Compound  System  Theory  Remark  Adsorption energy, defined as E(adsorbate/surface) − E(surface) − E(free adsorbate) [eV]
benzaldehyde adsorbed on amorphous SiO2 with 4.1 F per nm²  undissociated, 0.69 molecules/nm²  RPBE-D3//r2SCAN+rVV10  not checked against measurements; one small patch, and a learned potential made the glass; the surface is metastable, as it has a lower form  -0.60